Calculations on Pt4La2LiSi3 in P-4m2 with DFT-r2SCAN yield a quadrupole coupling size (La) of 35.0 MHz and a highest NQR line (La) of 7.51 MHz.
With DFT-r2SCAN, we obtain for VNb2Ge2 in P4/mbm a quadrupole coupling size (V) of 0.252 MHz, a highest NQR line (V) of 0.054 MHz, a field gradient Vzz (Ge) of 6.14 ×10²¹ V/m², a field gradient's asymmetry (Ge) of 0.13, a quadrupole coupling size (Ge) of 29.1 MHz and a highest NQR line (Ge) of 4.84 MHz.
Calculations on SrAuZn2In in I4mm with DFT-r2SCAN yield a quadrupole coupling size (Zn) of 2.89 MHz, a highest NQR line (Zn) of 0.781 MHz, a field gradient Vzz (In) of 2.45 ×10²¹ V/m², a field gradient's asymmetry (In) of 0.00, a quadrupole coupling size (In) of 45.7 MHz and a highest NQR line (In) of 7.62 MHz.
With r²SCAN+U, we obtain for Ca2La2CuTi3O12 in P4/mmm a quadrupole coupling size (La) of 11.3 MHz, a highest NQR line (La) of 2.42 MHz, a field gradient Vzz (Cu) of -10.8 ×10²¹ V/m², a field gradient's asymmetry (Cu) of 0.00, a quadrupole coupling size (Cu) of 57.5 MHz and a highest NQR line (Cu) of 28.7 MHz.
Calculations on PdSmSb in P6_3/mmc with DFT-r2SCAN yield a quadrupole coupling size (Sb) of 97.5 MHz and a highest NQR line (Sb) of 29.3 MHz.
With r²SCAN+U, we obtain for FeBaKO3 in Cmce a quadrupole coupling size (Ba) of 42.0 MHz, a highest NQR line (Ba) of 23.2 MHz, a field gradient Vzz (Fe) of 4.58 ×10²¹ V/m² and a field gradient's asymmetry (Fe) of 0.54.
With r²SCAN+rVV10, we obtain for BiLa3S2 in P-3m1 a quadrupole coupling size (S) of 1.06 MHz and a highest NQR line (S) of 0.531 MHz.
With DFT-r2SCAN, we obtain for Zn2LiKO3 in P4_2/mnm a quadrupole coupling size (Li) of 0.142 MHz, a highest NQR line (Li) of 0.075 MHz, a field gradient Vzz (Zn) of 4.29 ×10²¹ V/m², a field gradient's asymmetry (Zn) of 0.72, a quadrupole coupling size (Zn) of 12.7 MHz and a highest NQR line (Zn) of 3.51 MHz.
With DFT-r2SCAN, we obtain for RbYbHfF7 in Cmcm a quadrupole coupling size (Hf) of 403 MHz and a highest NQR line (Hf) of 85.7 MHz.
With DFT-r2SCAN, we obtain for Pt2MnMg in Cmmm a quadrupole coupling size (Mn) of 17.3 MHz and a highest NQR line (Mn) of 5.19 MHz.
Calculations on TlWAsO6 in Ima2 with DFT-r2SCAN yield a quadrupole coupling size (As) of 22.7 MHz and a highest NQR line (As) of 11.5 MHz.
With DFT-r2SCAN, we obtain for Ga2Ru3Nb in P4/mmm a quadrupole coupling size (Ga) of 4.70 MHz and a highest NQR line (Ga) of 2.35 MHz.
Calculations on Zr2HfC3 in P-3m1 with DFT-r2SCAN yield a quadrupole coupling size (Zr) of 0.389 MHz and a highest NQR line (Zr) of 0.117 MHz.
Calculations on AlGa2Zn in P4/mmm with DFT-r2SCAN yield a quadrupole coupling size (Ga) of 8.70 MHz, a highest NQR line (Ga) of 4.51 MHz, a field gradient Vzz (Al) of -0.12 ×10²¹ V/m², a field gradient's asymmetry (Al) of 0.00, a quadrupole coupling size (Al) of 0.431 MHz and a highest NQR line (Al) of 0.129 MHz.
With DFT-r2SCAN, we obtain for Ga2CoLa in Cmcm a quadrupole coupling size (Co) of 73.1 MHz, a highest NQR line (Co) of 15.5 MHz, a field gradient Vzz (Ga) of 6.05 ×10²¹ V/m², a field gradient's asymmetry (Ga) of 0.28, a quadrupole coupling size (Ga) of 25.0 MHz and a highest NQR line (Ga) of 12.7 MHz.
Calculations on Ca2TiTaO6 in C2/m with r²SCAN+U yield a quadrupole coupling size (Ti) of 35.7 MHz, a highest NQR line (Ti) of 7.64 MHz, a field gradient Vzz (Ta) of 9.44 ×10²¹ V/m², a field gradient's asymmetry (Ta) of 0.77, a quadrupole coupling size (Ta) of 723 MHz and a highest NQR line (Ta) of 145 MHz.